{"compound": "aluminum nitride", "system": "point defect Sn(Al), net spin 0 μB at charge +1 and 1 μB at charge 0", "method": "r2SCAN", "remark": "one charge is never the lowest (negative U); such energies were too low in their lab check", "vertical defect-to-conduction-band transition energy, initial charge 0 [eV]": 2.00, "vertical PL energy, valence band hole captured by the defect at q = 0 [eV]": 2.90}
{"compound": "the reaction Mo((CH3)3CN)2(N(CH3)2)2* → Mo((CH3)3CN)2(N(CH3)2)* + N(CH3)2* on Mo(110) precovered with 1.1 (CH3)3CN per nm²", "system": "1.75 nm² cell", "method": "harmonic transition-state theory on r²SCAN+rVV10//rev-vdW-DF2", "remark": "the same calculation in rev-vdW-DF2 missed its lab check on clean surfaces' barriers; an adsorbed state may be short-lived; the barrier may be far too high, as the top wasn't joined to the reactant; no saddle, as the path falls straight to the products; may be too fast, as any rise to the separated fragments isn't counted", "log10 of the forward rate constant in s⁻¹ at 200 °C": 9.6, "log10 of the forward rate constant in s⁻¹ at 300 °C": 10.3, "log10 of the forward rate constant in s⁻¹ at 400 °C": 10.9}
{"compound": "hexagonal tantalum nitride", "space_group": "No. 187", "system": "free-standing (0001) nanofilm (thickness 2.16 nm), 15 atomic layers, both faces Ta-terminated", "method": "PBEsol on rescaled r²SCAN geometries", "remark": "this method missed its lab check on elements' work functions", "WF [eV]": 5.17}
{"compound": "gas-phase reaction Si(NHEt)(NMe2)3 → Si(NMe2)3 + NHEt", "method": "CCSD(T)//PBE0-D3(BJ)", "remark": "not checked against measurements", "bond strength as the dissociation enthalpy at T = 298 K [kJ mol⁻¹]": 441.0}
{"compound": "anatase TiO2:Ga,W (2 Ga and 1 W at Ti sites, 8-formula-unit cell)", "system": "lowest arrangement found, stress-free, space group Cm, the ideal anatase cell's axes a ≤ b", "method": "r²SCAN+rVV10", "remark": "not checked against measurements", "lattice parameter a [angstrom]": 3.765, "unit cell parameter b [angstrom]": 3.779, "lattice parameter c [angstrom]": 9.632, "V/Z [Å^3]": 34.26, "largest departure of a unit-cell angle from 90° [°]": 0.2}
{"compound": "the reaction CH2NH2* → CH2* + NH2* on Si-terminated tetragonal MoSi2(112)", "method": "harmonic transition-state theory on RPBE//rev-vdW-DF2", "log10 of the forward rate constant in s⁻¹ at 200 °C": 1.9, "log10 of the forward rate constant in s⁻¹ at 300 °C": 3.9, "log10 of the forward rate constant in s⁻¹ at 400 °C": 5.3, "log10 k_b (s⁻¹ per site, unit coverages) at 300 °C": -4.5}
{"compound": "one K atom on free-standing single-layer h-BN with a tetravacancy (one N and its three neighbours) having 6 H-terminated rim atoms, one H each", "method": "rev-vdW-DF2 on r²SCAN+rVV10 geometries", "remark": "the same calculation in r2SCAN+rVV10 missed its lab check", "adsorption energy at the most stable site, relative to the isolated atom (positive = bound) [eV]": 0.29, "saddle-point energy for permeation relative to the free atom [eV]": 1.32, "ΔE at the most stable site, relative to an adatom on the defect-free sheet [eV]": -0.07, "E_TS for penetration vs. adatom on the pristine sheet [eV]": 1.53}
{"compound": "gaseous GaHMe", "system": "name: hydrido(methyl)gallium", "method": "B2GP-PLYP-D3(BJ)//ωB97X-D3(BJ)", "remark": "not checked against measurements", "vertical ionization potential [eV]": 7.42, "first adiabatic ionization energy [eV]": 6.37, "E(neutral) − E(anion) with both at the neutral equilibrium geometry [eV]": 0.53, "electron affinity E(optimized neutral) − E(optimized anion) [eV]": 0.95, "anion VDE [eV]": 1.29}
{"compound": "O_Cl defect in a free-standing BiOCl monolayer", "method": "dielectric-dependent range-separated hybrid r²SCAN", "remark": "such values missed their lab check", "(0/-) thermodynamic transition level above the valence band edge [eV]": 1.75, "(0/-) thermodynamic transition level below the conduction band edge [eV]": 3.18, "(0/-1) transition level referenced to vacuum [eV]": -7.05}
{"compound": "Ru adatom on free-standing monovacancy graphene (one C atom missing)", "method": "HSE06+rVV10 on r²SCAN+rVV10 geometries", "remark": "the same calculation in r2SCAN+rVV10 missed its lab check", "adsorption energy at the most stable site, relative to the isolated atom (positive = bound) [eV]": 8.35, "saddle-point energy for permeation relative to the free atom [eV]": -4.14, "ΔE at the most stable site, relative to an adatom on the defect-free sheet [eV]": -7.00, "E_TS for penetration vs. adatom on the pristine sheet [eV]": -2.78}
{"compound": "alpha-alumina", "space_group": "No. 167", "method": "rev-vdW-DF2", "nearest-neighbour Al-Al distance [angstrom]": 2.672, "closest Al-O contact [angstrom]": 1.866, "nearest-neighbour O-O distance [angstrom]": 2.541}
{"compound": "beta-silicon nitride", "system": "point defect V(N), on the N site with 3 Si neighbours at a mean 1.74 Å, net spin 1 μB at charge 0 and 0 μB at charge -1, in a metastable form at charge 0", "method": "r²SCAN + one-dimensional multiphonon theory with HSE06 coupling", "remark": "other routes probably dominate; such values missed their lab check badly, and real capture can be far faster", "direct multiphonon-emission cross section for conduction-band electron capture at room temperature, q = 0 [cm²]": 4.4e-22, "direct multiphonon hole capture cross-section at room temperature, charge state -1 [cm²]": 9.6e-18}
{"compound": "gas-phase dissociation AlH2(hmds)⁺ → AlH(hmds)⁺ (rearranged) + H", "system": "hmds: bis(trimethylsilyl)amido", "method": "ωB97M-V//ωB97X-D3(BJ)", "remark": "not checked against measurements", "reaction energy for dissociation at 0 K [eV]": 0.99}
{"compound": "V_O centre in the near-interface region of the SiO2/4H-SiC(11-20) system", "system": "1.7 Å into the amorphous SiO2 from interface 2, at a site bonded to 2 Si", "method": "HSE06", "remark": "one site in one model; a metastable level; the defect moves or rebonds away from this site; this method missed its lab check", "vertical (+2 → +1) level relative to the valence band maximum of 4H-SiC [eV]": 1.90, "reorganisation energy released in charge state +1 after vertical charge transition from +2 [eV]": 0.76, "vertical (+1 → +2) level relative to the valence band maximum of 4H-SiC [eV]": 0.31, "reorganisation energy released in charge state +2 after vertical charge transition from +1 [eV]": 0.83, "total mass-weighted displacement, +2/+1 [amu^½ Å]": 2.0}
{"compound": "Cu2O(100) with 5.6 bridging OH per nm² (a model of copper's native oxide)", "system": "MoCl5 adsorbed on a full inhibitor layer of butylphosphonic acid (bound by BuPO3H2 + OH* → PC4H10O3* + H2O; 5.6 per nm²), less one molecule per cell,, 1.43 nm² cell, gas at 10 Pa", "method": "transition-state theory on rev-vdW-DF2//r²SCAN+rVV10", "remark": "not checked against measurements; its electronic state is in doubt; the adsorbed precursor is ionized, so this holds only at about one per cell; the reference layer relaxed to a lower form; with estimated vibrations", "log10 of the fractional coverage of physisorbed or chemisorbed intact molecules in equilibrium with the gas at 400 °C, not counting reactions": -6.3}
{"compound": "decomposition of adsorbed CH2CCHCH to adsorbed C2H2 and adsorbed CH2C on the Ir(111) surface", "method": "RPBE//rev-vdW-DF2", "remark": "not checked against measurements", "energy change of the surface reaction, each species adsorbed on its own [eV]": -0.33}
{"compound": "Lu-doped polar orthorhombic Hf0.5Zr0.5O2 (Pca2₁) with Lu on 12.5% of cation sites and charge-compensating vacancies on 3.12% of O sites", "system": "stress-free, one quasi-random Hf14Zr14Lu4O62 cell, uniform polarization reversal through the tetragonal structure", "method": "r²SCAN+rVV10", "average volume per cation in the transition-state structure [Å^3]": 33.80, "calculated band-gap energy (at the transition state) [eV]": 4.2}
{"compound": "amorphous In-Ga-Zn-O (In:Ga:Zn = 10:1:1)", "system": "O atom (bonded to 2 In and 2 Ga at 1.93 to 2.22 Å), defect-free, quenched sample 3", "method": "HSE06 on r²SCAN geometries", "remark": "such values missed their lab check; a learned potential made the glass; the sign means little, as η is near 1", "¹⁷O C_Q [MHz]": -1.54}
{"compound": "zinc-blende BP", "space_group": "F-43m", "system": "O on P's site, neutral, 1 unpaired electron, 1e20 defects/cm³", "method": "HSE06 (partly with r²SCAN force constants) + T-matrix and Boltzmann transport", "remark": "the same calculation in r2SCAN missed its lab check; leaves out scattering by the defect's spin or reorientation; from a small supercell, whose images affect the defect strongly", "lattice thermal conductivity at room temperature with a boundary scattering length of 20 nm [W/m-K]": 29.3, "lattice thermal conductivity at room temperature with a boundary scattering length of 100 nm [W/m-K]": 72.0, "lattice thermal conductivity at room temperature with a boundary scattering length of 1000 nm [W/m-K]": 146}
{"compound": "the gas-phase dissociative ionization e⁻ + TiClBr2 → TiClBr⁺ + Br + 2 e⁻", "method": "r²SCAN-D4//ωB97X-D3(BJ)", "remark": "not checked against measurements", "minimum energy thermochemically required for the reaction at 0 K [eV]": 11.90}
{"compound": "the gas-phase reaction Ru(thd)2(CO)2 + H2 → RuH(thd)(CO)2 + Hthd", "system": "thd: 2,2,6,6-tetramethyl-3,5-heptanedionato", "method": "transition-state theory on ωB97M(2)//PBE0-D3(BJ)", "remark": "not checked against measurements; oxidative addition wasn't searched", "log10 of the pseudo-first-order rate coefficient (s⁻¹) at 200 °C under 100 Pa of the co-reactant": -13.8, "log10 of the pseudo-first-order rate coefficient (s⁻¹) at 300 °C under 100 Pa of the co-reactant": -10.6, "log10 of the pseudo-first-order rate coefficient (s⁻¹) at 400 °C under 100 Pa of the co-reactant": -8.3}
{"compound": "zinc blende Al0.67Sc0.33N with Gd on 12.5% of the cation sites", "system": "stress-free, one quasi-random Al26Sc16Gd6N48 cell", "method": "r²SCAN+rVV10", "effective coordination of N atoms": 3.7, "average bond length l_av of N [angstrom]": 1.987}
{"compound": "the reaction CHCHN* → CCHN* + H* on Al/Ni-terminated NiAl(110)", "method": "r²SCAN+rVV10//rev-vdW-DF2", "remark": "the same calculation in rev-vdW-DF2 missed its lab check", "transition-state energy relative to the adsorbed reactant [eV]": 1.01}
{"compound": "Ca-doped polar orthorhombic ZrO2 (Pca2₁) with Ca on 3.12% of cation sites and charge-compensating vacancies on 1.56% of O sites", "system": "(111) film at +2% biaxial strain, one quasi-random Zr31CaO63 cell, single domain, axis 1 the long one and 3 along the polarization as counted from fluorite", "method": "r2SCAN", "remark": "not checked against measurements", "d33,f along the film normal [pm/V]": 0.41}